DFT results

compound, system, theory, remark, result
3R-like MoGe₂N₄ homobilayer with the stacking sequence AbBcBbA BcCaCcB, "stacking listed bottom to top, anions in uppercase", HSE06 on r2SCAN+rVV10 geometries, not checked against measurements, theoretical band gap 1.27 eV
cubic zinc-blende ZnO with 4.17% of the cations substituted by Na and 4.17% by B, "zero external stress, random alloy modelled by one Zn₄₄Na₂B₂O₄₈ SQS", HSE06 on r2SCAN+rVV10 geometries, this method missed its lab check, theoretical band gap (counting any defect levels) 2.17 eV
Zn-doped polar orthorhombic Hf₀.₅Zr₀.₅O₂ (Pca2₁) with Zn on 3.12% of cation sites and charge-compensating vacancies on 1.56% of O sites, "coherent with the (001) plane of the polar phase at 0% biaxial strain, in its own most stable orientation, one SQS supercell (Zr₁₆Hf₁₅ZnO₆₃)", HSE06 on r2SCAN+rVV10 geometries, not checked against measurements, theoretical band gap (counting any defect levels) 5.14 eV
polar orthorhombic (Pca21) Hf0.5Zr0.5O2 with La on 12.5% of the cation sites and compensating vacancies on 3.12% of the O sites, "(001) film at 0% biaxial strain, one quasi-random Hf14Zr14La4O62 cell, lowest unconstrained path found for polarization reversal in 32 formula units", HSE06 on r2SCAN+rVV10 geometries, the saddle is unconfirmed, theoretical band gap (at the transition state) 5.12 eV
polar orthorhombic (Pca21) Hf0.5Zr0.5O2 with Y on 3.12% of the cation sites and F on 1.56% of the anion sites, "stress-free, one quasi-random Zr16Hf15YO63F cell, uniform polarization reversal with the polar and spacer layers swapping roles", HSE06 on r2SCAN+rVV10 geometries, another path to the same state is lower, theoretical band gap (at the transition state) 6.26 eV
P42/nmc tetragonal ZrO₂ containing 12.5% aluminum and 6.25% tungsten on the metal sites, "zero external stress, random alloy modelled by one Zr₂₆Al₄W₂O₆₄ SQS", HSE06 on r2SCAN+rVV10 geometries, "not checked against measurements; the tetragonal cell is distorted, and is tetragonal only on average", theoretical band gap (counting any defect levels) 4.34 eV
α-PbO₂-structured TiO₂ with 1 Ti replaced by V and 1 O replaced by N in a cell of 16 formula units, "lowest in energy of the arrangements tried, cell shape and volume relaxed, space group P1", HSE06 on r2SCAN+rVV10 geometries, not checked against measurements; the α-PbO2-type cell's phonons weren't tested, theoretical band gap 3.63 eV
"(Ca, Ti) co-doped layered hexagonal AlN with 8.33% Ca and 8.33% Ti on the cation sites, layers held flat", "Al₄₀Ca₄Ti₄N₄₈ SQS supercell, one configuration, coherent with wurtzite (0001) at -2% biaxial strain", DFT (r2SCAN), the same calculation in HSE06 missed its lab check, theoretical band gap (counting any defect levels) 1.42 eV
ZrSSe (S-Zr-Se from the bottom) on SnS₂ bilayer in AbC BcA stacking, "registry given bottom first, anions in caps, strained to a shared lattice constant a", HSE06 on r2SCAN+rVV10 geometries, not checked against measurements, theoretical band gap 1.20 eV
tetragonal (P42/nmc) ZrO2 with Sn on 6.25% of the cation sites, "clamped to the polar phase's (001) plane at 0% biaxial strain, in its own lowest orientation, one quasi-random Zr30Sn2O64 cell", DFT (PBEsol), not checked against measurements, theoretical band gap (counting any defect levels) 3.95 eV
"indium- and lanthanum-codoped wurtzite AlN, with 4.17% and 4.17% of cation sites occupied, respectively", "no applied stress, one quasirandom Al₄₄In₂La₂N₄₈ supercell, lowest-energy route found for polarity inversion of 48 f.u., path unconstrained", HSE06 on r2SCAN+rVV10 geometries, -, theoretical band gap (at the transition state) 4.25 eV
SrZrO₃ perovskite with 2 H_i and 1 V_Sr per 8 f.u., "lowest-energy ordering sampled, stress-free Pm structure", DFT-LDA, not checked against measurements, theoretical band gap 3.51 eV